Simulation summary

transition-state theory on RPBE//r2SCAN+rVV10 run on Cl-terminated Si(001)-(2×1) under +1.5% biaxial strain, reaction SiCl2(g) + Cl* → SiCl3* (insertion in a surface bond) at a surface Si atom, 2.44 nm² supercell (remark: not checked against measurements) finished: log10 of the gas-surface reaction rate in s⁻¹ per free site at a reactant gas pressure of 1 Torr and 400 °C = -6.5, log10 of the gas-surface reaction rate in s⁻¹ per free site at a reactant gas pressure of 1 Torr and 600 °C = -4.7, log10 of the gas-surface reaction rate in s⁻¹ per free site at a reactant gas pressure of 1 Torr and 800 °C = -3.5, log10 of the gas-surface reaction rate in s⁻¹ per free site at a reactant gas pressure of 1 Torr and 1000 °C = -2.6